formula & symmetry & system & method & bond length N-P (at the defect) [Å] & net spin moment [μB] \\
\hline
ZrSiO4 & I41/amd & N on O's site next to P on Si's site, charge 0, Cs symmetry & r²SCAN & 1.558 & 0 \\